Simulation summary

1. gaseous Sr(C9H10BN6)2 (C9H10BN6 has SMILES c1cnn([BH-](n2cccn2)n2cccn2)c1), from the crystal with space group P21/c, Z = 4 per primitive cell: rev-vdW-DF2 smallest harmonic vibrational wavenumber ν̃_min 15 cm-1